{"compound": "WRh2", "space_group": "I41/amd", "method": "r²SCAN", "volume [A^3/atom]": 14.3}
{"compound": "Ba2TiSe4", "space_group": "I4/mmm, tetragonal", "method": "GGA-PBEsol", "volume [A^3/atom]": 27.9}
{"compound": "CuAgSb2S4", "space_group": "Pmn21", "method": "PET-MAD-S 1.6 (machine-learned potential)", "volume [A^3/atom]": 22.4}
{"compound": "SrIr2SnSb", "space_group": "P4/nmm, tetragonal", "method": "MACE-MPA-0 (machine-learned potential)", "volume [A^3/atom]": 22.3}